DFT results

## symmetric [1-100] tilt GB on the (11-28) plane in hcp Ru
r2SCAN meta-GGA results
site-to-nucleus distance of the largest interstitial site: 2.11 angstrom

## asymmetric 46.4° grain boundary (12 -11 5)/(16 -3 -5) (Σ29) in fcc Al
r2SCAN meta-GGA results
remark: a lower structure may exist
site-to-nucleus distance of the largest interstitial site: 2.28 angstrom